Computed values

Within r2SCAN, a Na₆LiAl₃Ge₂O₁₂(310) slab (space group No. 7) (remark: may be polar) is found to have a surface energy per unit area of 1.14 J m⁻². Within a calculation of effective masses (r²SCAN on HSE06's structure, without spin-orbit coupling), ordered LiGa₀.₈Al₂.₂O₂N₂ (space group No. 26) (remark: or more) is found to have an effective hole mass mh* along the direction of largest mass of 50 m_0. Within r2SCAN, neutral v_Ga in Li₁₁Mg₂Ga₅Al₆O₂₄ (space group No. 1) is found to have a total magnetic moment change ΔM upon vacancy formation of 1 μB. Na3CuAl4O8 (space group P1) was studied in r2SCAN, where its volume per atom equals 11.9 Å³/atom. Within r2SCAN, MoAlSi (space group No. 43) is found to have a net magnetization of 0.00 μB/atom. Within r²SCAN+rVV10, a Tl₂CdTe₄(001) slab (space group No. 82) is found to have a valence band maximum below the vacuum level of 4.67 eV. BaAcSiO3N (space group Pnma) was studied in r2SCAN, where its ΔHf equals -2.87 eV/atom. Mg₉Ni₇Sn₈ (space group No. 216) was studied in r2SCAN, where its ΔHf equals -0.20 eV/atom. a Sc₂MgCu₂(101) slab (space group No. 127) was studied in r2SCAN, where its surface energy per unit area equals 1.42 J m⁻². Within r2SCAN, the (001) surface of Ba3TiO5 (space group P4/nmm) is found to have a surface energy per unit area of 0.10 J m⁻². a Sr₂Ca₇(O₂)(OH)₁₆(001) slab (space group No. 12) was studied in r2SCAN, where its surface energy per unit area equals 0.13 J m⁻². Within r2SCAN, TiCuGe (space group No. 139) is found to have a volume per atom of 14.4 Å³/atom.